Compound	Space group	Case	Theory	Result
La2Pd4Pt2Al	C2/m	+3.6% uniaxial strain along [001]	DFT-PBEsol	atomic volume 19 Å^3/atom
monoclinic BaO8P2Si	C2/m	(001) biaxial strain, ε_∥ = -2.4%, ε_⊥ = 0	DFT-r2SCAN	total energy per atom referenced to zero strain 15.83 meV atom⁻¹; average in-plane normal stress (+ tensile, − compressive) -8.227 GPa
CrAg5	Cmmm	spins up-up-down	DFT-PBEsol	mean distance to the closest neighbouring atom 2.840 angstrom
hexagonal SSeW	P-6m2	+0.5% isotropic strain within the (0001) plane	r²SCAN+D3(BJ)	lattice strain perpendicular to the (0001) planes -0.191 %